Compound, Symmetry, Case, Method, Remark, Result
rutile germania, P42/mnm, "Tc_Ge, charge -1, spin 1, about D2h symmetry", PBEsol on HSE06 geometries, -, net spin on all the Ge atoms -0.01 electrons; net spin on all the O atoms 0.44 electrons; net spin on all the Tc atoms 1.57 electrons
beta-gallium(III) oxide, -, "H_i–V_Ga center, on the Ga site with 4 O neighbours at a mean 1.84 Å, net spin 2 μB at charge +2 and 1 μB at charge +1", r2SCAN, the same atoms are lower as another defect; one vibration describes it poorly; from an extrapolated curve; such values missed their lab check, "Huang Rhys factor (charge +2, from the geometry of charge +1) 49"
gaseous ZnF(OH), -, name: fluoro(hydroxo)zinc, G0W0@ωB97X-D3(BJ)//ωB97X-D3(BJ), not checked against measurements, "binding energy of occupied level 2 (counted from the highest, with levels of like energy grouped) 12.5 eV; binding energy of occupied level 3 (counted from the highest, with levels of like energy grouped) 13.8 eV; binding energy of occupied level 4 (counted from the highest, with levels of like energy grouped) 14.5 eV; binding energy of occupied level 5 (counted from the highest, with levels of like energy grouped) 16.0 eV; binding energy of occupied level 6 (counted from the highest, with levels of like energy grouped) 18.7 eV; binding energy of occupied level 7 (counted from the highest, with levels of like energy grouped) 19.1 eV"
amorphous In-Ga-Zn oxide (In:Ga:Zn = 5:1:6), -, "O atom (bonded to 4 In; 2.47 Å from the defect) at interstitial H (charge +1; as a hydroxyl; nearest metals In at 2.4 Å, Zn at 2.5 Å, In at 2.6 Å, In at 2.7 Å and In at 3.0 Å)", HSE06 on r²SCAN geometries, such values missed their lab check; a learned potential made the glass, quadrupole coupling C_Q of ¹⁷O 2.91 MHz
MgZnSe2, P-4m2, "Na_Zn, an ordered alloy, in the growth that favours it most, with chemical potentials relative to the elements of -1.92 eV for Na and -1.59 eV for Zn", r²SCAN+rVV10 with HSE06 band edges, not checked against measurements, formation energy with Fermi level at valence band top (charge +1) 1.63 eV; formation energy with Fermi level at valence band top (charge 0) 1.31 eV; formation energy with Fermi level at valence band top (charge -1) 1.98 eV; formation energy with Fermi level in mid gap 0.51 eV
boundary diffusion of Si along the Σ5 (001) TGB in face-centered cubic Ir, -, -, r2SCAN, this method missed its lab check; may depend on the cell's width, "activation energy in the easiest direction minus the bulk's -1.06 eV; activation energy in the easiest direction minus the bulk's, plus the segregation energy -1.82 eV"
an N vacancy with added F near the interface of HfO2 on GaN(0001), -, "1.5 Å into the GaN from interface 1, the Ga face, (0001), of GaN against HfO2", r2SCAN, one site in one model; the defect moves or rebonds away from this site; includes a wider rearrangement of the stack; not checked against measurements, binding energy (positive if bound) relative to a free F atom (charge +2 before and after) 4.37 eV; binding energy (positive if bound) relative to a free F atom (charge +1 before and after) 3.04 eV; binding energy (positive if bound) relative to a free F atom (Fermi level at the VBM of GaN) 3.17 eV; binding energy (positive if bound) relative to a free F atom (Fermi level at mid-gap of GaN) 4.14 eV
amorphous gallium zinc oxide with an atomic Ga:Zn ratio of 1:1, -, "O atom (bonded to 1 Ga and 3 Zn; 3.33 Å from the defect) at an O vacancy (charge 0; the missing O was bonded to 1 Ga and 3 Zn; nearest metals Zn at 1.6 Å, Zn at 1.6 Å, Zn at 1.9 Å, Ga at 2.2 Å and Ga at 3.2 Å)", r2SCAN, such values missed their lab check; a learned potential made the glass, quadrupole coupling C_Q of ¹⁷O -2.58 MHz; field-gradient asymmetry η 0.80